Relaxed structures from a DFT study of SiH2Cl2 adsorbed on bare amorphous Al2O3

They can include metastable forms and reference structures, such as a clean host or a free molecule. Learned potentials proposed many of the starting structures, and made any amorphous part.

A slab (Al36Cl2H8O57Si), relaxed in r2SCAN+rVV10 with the first 52 atoms held:
104
Lattice="10.3634 0 0 -0.0736 10.699 0 0 0 31" pbc="T T F"
H 0.559 4.656 5
H 9.607 0.713 5.199
H 5.632 10.403 5.731
O 0.467 5.129 5.829
O 9.748 10.666 5.761
H 9.216 6.821 6.071
O 5.081 10.394 6.52
H 5.85 3.325 6.611
H 1.074 0.032 6.696
O 8.667 6.339 6.703
O 9.895 2.857 6.856
O 7.309 9.059 6.923
O 7.394 1.112 7.008
O 5.21 2.731 7.013
O 2.407 3.369 7.13
Al 9.449 4.684 7.081
Al 1.776 5.05 7.104
O 2.843 6.349 7.106
Al 8.641 10.293 7.097
O 1.708 0.529 7.281
Al 1.059 2.227 7.485
Al 5.694 1.061 7.626
O 7.882 4.029 7.639
O 9.609 8.793 7.656
Al 8.473 2.212 7.85
Al 5.698 9.097 7.78
Al 8.071 7.673 7.858
O 3.776 9.044 8.201
Al 3.864 3.176 8.336
O 0.419 4.942 8.326
O 9.387 0.712 8.424
Al 3.141 7.388 8.432
O 4.031 1.361 8.509
O 6.329 7.542 8.528
Al 2.936 10.63 8.5
O 5.972 10.427 8.972
Al 6.879 4.149 9.114
O 0.801 2.328 9.245
O 5.134 4.168 9.174
Al 10.305 8.272 9.16
O 1.593 7.613 9.329
O 9.011 7.104 9.36
O 7.605 2.534 9.503
O 2.728 4.054 9.619
Al 0.226 0.58 9.739
O 4.096 6.629 9.674
Al 0.954 4.024 9.782
O 1.936 10.629 9.955
O 7.274 5.504 10.122
Al 5.875 6.843 10.183
O 9.971 9.604 10.252
Al 4.009 4.947 10.604
Al 8.935 6.024 10.747
Al 5.93 10.089 10.684
Al 8.097 1.823 10.999
O 10.056 4.555 10.984
Al 1.892 7.179 11.016
O 6.341 8.365 11.143
O 9.788 1.417 11.151
O 7.306 0.329 11.485
O 0.143 7.347 11.515
O 4.44 10.553 11.528
O 2.446 5.62 11.593
O 4.59 3.489 11.684
O 5.191 5.982 11.662
Al 2.574 10.428 11.662
O 2.575 8.573 11.802
Al 10.247 9.087 11.981
O 2.375 1.596 12.116
Al 0.643 1.479 12.447
O 7.59 2.81 12.402
O 8.665 6.065 12.537
O 0.83 10.459 12.49
Al 3.519 2.662 12.831
Al 5.923 3.251 12.832
Al 6.935 8.222 12.829
O 8.607 8.975 12.81
Al 9.755 4.525 12.868
Al 7.787 10.55 13.157
Al 4.848 0.004 13.322
O 10.284 2.825 13.268
Al 2.301 5.38 13.377
Al 5.045 6.057 13.39
O 4.999 1.779 13.492
Al 9.979 6.994 13.538
Al 2.55 8.396 13.615
O 6.261 9.764 13.551
O 0.603 5.526 13.652
O 2.936 3.89 13.838
O 0.807 8.236 13.804
O 5.957 4.612 13.913
O 3.402 6.756 13.856
O 6.416 7.027 13.94
O 3.337 9.93 13.858
Al 8.65 2.583 13.953
O 8.493 0.939 14.268
O 8.589 4.255 14.35
Al 7.422 5.594 14.694
O 8.866 6.928 14.978
H 9.467 9.212 15.894
Si 9.269 7.814 16.324
Cl 6.787 5.392 16.733
Cl 0.694 7.109 17.044
H 8.254 7.692 17.373

A slab (Al36Cl2H8O57Si), relaxed in r2SCAN+rVV10 with the first 52 atoms held:
104
Lattice="10.3634 0 0 -0.0736 10.699 0 0 0 31" pbc="T T F"
H 0.559 4.656 5
H 9.607 0.713 5.199
H 5.632 10.403 5.731
O 0.467 5.129 5.829
O 9.748 10.666 5.761
H 9.216 6.821 6.071
O 5.081 10.394 6.52
H 5.85 3.325 6.611
H 1.074 0.032 6.696
O 8.667 6.339 6.703
O 9.895 2.857 6.856
O 7.309 9.059 6.923
O 7.394 1.112 7.008
O 5.21 2.731 7.013
O 2.407 3.369 7.13
Al 9.449 4.684 7.081
Al 1.776 5.05 7.104
O 2.843 6.349 7.106
Al 8.641 10.293 7.097
O 1.708 0.529 7.281
Al 1.059 2.227 7.485
Al 5.694 1.061 7.626
O 7.882 4.029 7.639
O 9.609 8.793 7.656
Al 8.473 2.212 7.85
Al 5.698 9.097 7.78
Al 8.071 7.673 7.858
O 3.776 9.044 8.201
Al 3.864 3.176 8.336
O 0.419 4.942 8.326
O 9.387 0.712 8.424
Al 3.141 7.388 8.432
O 4.031 1.361 8.509
O 6.329 7.542 8.528
Al 2.936 10.63 8.5
O 5.972 10.427 8.972
Al 6.879 4.149 9.114
O 0.801 2.328 9.245
O 5.134 4.168 9.174
Al 10.305 8.272 9.16
O 1.593 7.613 9.329
O 9.011 7.104 9.36
O 7.605 2.534 9.503
O 2.728 4.054 9.619
Al 0.226 0.58 9.739
O 4.096 6.629 9.674
Al 0.954 4.024 9.782
O 1.936 10.629 9.955
O 7.274 5.504 10.122
Al 5.875 6.843 10.183
O 9.971 9.604 10.252
Al 4.009 4.947 10.604
Al 5.89 10.109 10.679
Al 8.944 6.036 10.778
Al 8.095 1.827 10.992
O 10.146 4.617 10.998
Al 1.833 7.175 11.052
O 6.294 8.393 11.147
O 9.777 1.37 11.177
O 7.254 0.366 11.475
O 0.108 7.344 11.501
O 4.401 10.54 11.546
O 2.458 5.627 11.624
O 5.208 5.952 11.649
O 4.566 3.488 11.71
Al 2.528 10.356 11.692
O 2.547 8.514 11.931
Al 10.096 9.022 11.928
O 2.346 1.491 12.22
O 7.577 2.801 12.407
Al 0.597 1.375 12.518
O 8.525 5.824 12.502
O 0.771 10.316 12.548
Al 3.493 2.631 12.838
Al 6.909 8.34 12.825
O 8.546 9.054 12.782
Al 5.92 3.274 12.852
Al 9.891 4.644 12.878
Al 7.794 10.625 13.138
O 0.001 2.883 13.186
Al 4.851 0.044 13.326
Al 2.39 5.382 13.393
Al 5.127 6.061 13.371
O 5 1.808 13.518
O 6.276 9.861 13.591
O 0.706 5.58 13.81
Al 2.69 8.371 13.752
Al 8.724 2.629 13.851
O 2.945 3.86 13.874
O 6.087 4.655 13.928
O 3.529 6.704 13.902
O 6.452 7.084 13.867
O 3.421 9.923 13.947
Al 7.731 5.739 14.15
O 8.679 0.972 14.178
O 8.699 4.226 14.431
O 1.163 8.158 14.504
Al 0.065 6.914 14.807
O 8.784 6.772 15.118
H 0.568 3.415 15.965
Cl 1.043 6.096 16.936
Si 0.127 4.205 17.121
H 9.053 4.438 17.279
Cl 0.889 3.403 18.827

A slab (Al36Cl2H8O57Si), relaxed in r2SCAN+rVV10 with the first 52 atoms held:
104
Lattice="10.3634 0 0 -0.0736 10.699 0 0 0 31" pbc="T T F"
H 0.559 4.656 5
H 9.607 0.713 5.199
H 5.632 10.403 5.731
O 0.467 5.129 5.829
O 9.748 10.666 5.761
H 9.216 6.821 6.071
O 5.081 10.394 6.52
H 5.85 3.325 6.611
H 1.074 0.032 6.696
O 8.667 6.339 6.703
O 9.895 2.857 6.856
O 7.309 9.059 6.923
O 7.394 1.112 7.008
O 5.21 2.731 7.013
O 2.407 3.369 7.13
Al 9.449 4.684 7.081
Al 1.776 5.05 7.104
O 2.843 6.349 7.106
Al 8.641 10.293 7.097
O 1.708 0.529 7.281
Al 1.059 2.227 7.485
Al 5.694 1.061 7.626
O 7.882 4.029 7.639
O 9.609 8.793 7.656
Al 8.473 2.212 7.85
Al 5.698 9.097 7.78
Al 8.071 7.673 7.858
O 3.776 9.044 8.201
Al 3.864 3.176 8.336
O 0.419 4.942 8.326
O 9.387 0.712 8.424
Al 3.141 7.388 8.432
O 4.031 1.361 8.509
O 6.329 7.542 8.528
Al 2.936 10.63 8.5
O 5.972 10.427 8.972
Al 6.879 4.149 9.114
O 0.801 2.328 9.245
O 5.134 4.168 9.174
Al 10.305 8.272 9.16
O 1.593 7.613 9.329
O 9.011 7.104 9.36
O 7.605 2.534 9.503
O 2.728 4.054 9.619
Al 0.226 0.58 9.739
O 4.096 6.629 9.674
Al 0.954 4.024 9.782
O 1.936 10.629 9.955
O 7.274 5.504 10.122
Al 5.875 6.843 10.183
O 9.971 9.604 10.252
Al 4.009 4.947 10.604
Al 5.867 10.114 10.677
Al 8.936 6.025 10.765
Al 8.113 1.853 11.009
O 10.123 4.617 10.983
Al 1.879 7.183 11.056
O 9.79 1.368 11.17
O 6.265 8.4 11.16
O 7.28 0.352 11.392
O 0.153 7.334 11.52
O 2.467 5.619 11.621
O 5.209 5.944 11.644
O 4.396 10.546 11.589
O 4.573 3.461 11.727
Al 2.507 10.365 11.687
Al 10.104 8.997 11.891
O 2.594 8.511 11.963
O 2.295 1.442 12.307
O 7.584 2.692 12.524
O 8.527 5.865 12.49
O 0.79 10.244 12.533
Al 0.487 1.3 12.629
O 8.557 8.999 12.736
Al 3.47 2.603 12.846
Al 6.896 8.349 12.834
Al 5.92 3.236 12.898
Al 9.877 4.642 12.869
Al 7.878 10.617 12.993
O 0.062 2.94 13.179
Al 4.873 0.034 13.372
Al 2.386 5.361 13.39
Al 5.116 6.046 13.367
O 4.979 1.796 13.563
O 6.369 9.934 13.589
O 9.104 0.88 13.806
O 0.702 5.618 13.783
Al 2.729 8.352 13.788
O 2.955 3.853 13.875
O 6.091 4.657 13.926
O 3.52 6.677 13.91
O 6.424 7.093 13.868
Al 8.861 2.612 13.981
Al 7.717 5.747 14.135
O 3.533 9.843 14.074
O 8.7 4.261 14.383
Al -0.005 7.003 14.598
O 1.195 8.184 14.59
H 1.144 0.558 14.989
O 8.769 6.836 15.076
H 9.478 9.876 15.833
Si 0.177 0.236 16.048
Cl 9.493 2.043 16.439
Cl 1.144 10.547 17.751

A slab (Al36Cl2H8O57Si), relaxed in r2SCAN+rVV10 with the first 52 atoms held:
104
Lattice="10.3634 0 0 -0.0736 10.699 0 0 0 31" pbc="T T F"
H 0.559 4.656 5
H 9.607 0.713 5.199
H 5.632 10.403 5.731
O 0.467 5.129 5.829
O 9.748 10.666 5.761
H 9.216 6.821 6.071
O 5.081 10.394 6.52
H 5.85 3.325 6.611
H 1.074 0.032 6.696
O 8.667 6.339 6.703
O 9.895 2.857 6.856
O 7.309 9.059 6.923
O 7.394 1.112 7.008
O 5.21 2.731 7.013
O 2.407 3.369 7.13
Al 9.449 4.684 7.081
Al 1.776 5.05 7.104
O 2.843 6.349 7.106
Al 8.641 10.293 7.097
O 1.708 0.529 7.281
Al 1.059 2.227 7.485
Al 5.694 1.061 7.626
O 7.882 4.029 7.639
O 9.609 8.793 7.656
Al 8.473 2.212 7.85
Al 5.698 9.097 7.78
Al 8.071 7.673 7.858
O 3.776 9.044 8.201
Al 3.864 3.176 8.336
O 0.419 4.942 8.326
O 9.387 0.712 8.424
Al 3.141 7.388 8.432
O 4.031 1.361 8.509
O 6.329 7.542 8.528
Al 2.936 10.63 8.5
O 5.972 10.427 8.972
Al 6.879 4.149 9.114
O 0.801 2.328 9.245
O 5.134 4.168 9.174
Al 10.305 8.272 9.16
O 1.593 7.613 9.329
O 9.011 7.104 9.36
O 7.605 2.534 9.503
O 2.728 4.054 9.619
Al 0.226 0.58 9.739
O 4.096 6.629 9.674
Al 0.954 4.024 9.782
O 1.936 10.629 9.955
O 7.274 5.504 10.122
Al 5.875 6.843 10.183
O 9.971 9.604 10.252
Al 4.009 4.947 10.604
Al 5.887 10.119 10.676
Al 8.962 6.047 10.78
Al 8.099 1.838 11
O 10.142 4.608 11.004
Al 1.823 7.169 11.045
O 6.292 8.397 11.134
O 9.779 1.382 11.174
O 7.245 0.379 11.484
O 0.09 7.327 11.469
O 4.395 10.54 11.537
O 2.454 5.626 11.623
O 4.584 3.472 11.677
O 5.204 5.964 11.658
Al 2.521 10.361 11.688
O 2.527 8.52 11.905
Al 10.111 9.004 11.954
O 2.343 1.508 12.202
O 7.595 2.815 12.42
Al 0.6 1.388 12.509
O 8.539 5.841 12.514
O 0.766 10.335 12.541
Al 3.503 2.634 12.813
Al 5.921 3.248 12.826
Al 6.904 8.34 12.797
O 8.539 9.057 12.793
Al 9.903 4.636 12.879
Al 7.775 10.629 13.147
O -0.011 2.872 13.212
Al 4.833 0.036 13.318
Al 2.389 5.387 13.396
Al 5.097 6.067 13.378
O 5.002 1.798 13.498
O 6.255 9.84 13.579
Al 2.636 8.383 13.727
O 3.017 3.889 13.842
O 0.706 5.553 13.815
Al 8.725 2.636 13.902
O 6.076 4.646 13.887
O 3.513 6.733 13.895
O 6.484 7.066 13.857
O 3.382 9.933 13.916
Al 7.664 5.648 14.067
O 8.608 0.98 14.219
O 1.052 8.149 14.343
O 8.7 4.259 14.441
Al 0.277 6.79 15.022
O 8.812 6.839 15.152
H 7.319 8.775 15.97
Si 8.016 7.556 16.417
Cl 1.021 6.182 16.913
Cl 6.603 6.17 16.979
H 8.936 7.809 17.534

A slab (Al36Cl2H8O57Si), relaxed in r2SCAN+rVV10 with the first 52 atoms held:
104
Lattice="10.3634 0 0 -0.0736 10.699 0 0 0 31" pbc="T T F"
H 0.559 4.656 5
H 9.607 0.713 5.199
H 5.632 10.403 5.731
O 0.467 5.129 5.829
O 9.748 10.666 5.761
H 9.216 6.821 6.071
O 5.081 10.394 6.52
H 5.85 3.325 6.611
H 1.074 0.032 6.696
O 8.667 6.339 6.703
O 9.895 2.857 6.856
O 7.309 9.059 6.923
O 7.394 1.112 7.008
O 5.21 2.731 7.013
O 2.407 3.369 7.13
Al 9.449 4.684 7.081
Al 1.776 5.05 7.104
O 2.843 6.349 7.106
Al 8.641 10.293 7.097
O 1.708 0.529 7.281
Al 1.059 2.227 7.485
Al 5.694 1.061 7.626
O 7.882 4.029 7.639
O 9.609 8.793 7.656
Al 8.473 2.212 7.85
Al 5.698 9.097 7.78
Al 8.071 7.673 7.858
O 3.776 9.044 8.201
Al 3.864 3.176 8.336
O 0.419 4.942 8.326
O 9.387 0.712 8.424
Al 3.141 7.388 8.432
O 4.031 1.361 8.509
O 6.329 7.542 8.528
Al 2.936 10.63 8.5
O 5.972 10.427 8.972
Al 6.879 4.149 9.114
O 0.801 2.328 9.245
O 5.134 4.168 9.174
Al 10.305 8.272 9.16
O 1.593 7.613 9.329
O 9.011 7.104 9.36
O 7.605 2.534 9.503
O 2.728 4.054 9.619
Al 0.226 0.58 9.739
O 4.096 6.629 9.674
Al 0.954 4.024 9.782
O 1.936 10.629 9.955
O 7.274 5.504 10.122
Al 5.875 6.843 10.183
O 9.971 9.604 10.252
Al 4.009 4.947 10.604
Al 5.889 10.108 10.679
Al 8.943 6.036 10.777
Al 8.094 1.827 10.994
O 10.142 4.617 10.996
Al 1.835 7.176 11.053
O 6.294 8.393 11.148
O 9.777 1.368 11.177
O 7.253 0.366 11.474
O 0.111 7.346 11.501
O 4.399 10.537 11.549
O 2.459 5.625 11.621
O 5.209 5.95 11.648
O 4.563 3.489 11.715
Al 2.527 10.353 11.693
O 2.548 8.512 11.939
Al 10.094 9.021 11.926
O 2.345 1.487 12.225
O 7.576 2.797 12.411
Al 0.593 1.371 12.52
O 8.522 5.836 12.498
O 0.771 10.312 12.551
Al 3.492 2.629 12.841
Al 6.911 8.339 12.825
O 8.546 9.056 12.779
Al 5.92 3.273 12.856
Al 9.883 4.645 12.877
Al 7.795 10.626 13.137
O 0.004 2.881 13.184
Al 4.851 0.042 13.329
Al 2.393 5.38 13.387
Al 5.131 6.06 13.37
O 4.998 1.807 13.521
O 6.279 9.862 13.592
O 0.709 5.58 13.8
Al 2.693 8.367 13.761
Al 8.727 2.631 13.858
O 2.938 3.855 13.881
O 6.087 4.655 13.93
O 3.532 6.697 13.901
O 6.452 7.085 13.869
O 3.426 9.919 13.957
O 8.69 0.97 14.173
Al 7.736 5.746 14.152
O 8.707 4.236 14.411
O 1.177 8.145 14.535
Al 0.069 6.902 14.81
O 8.787 6.788 15.112
H 0.817 3.429 15.65
Cl 1.1 6.017 16.93
Si 0.698 3.954 17.013
Cl 9.206 3.663 17.777
H 1.701 3.455 17.965
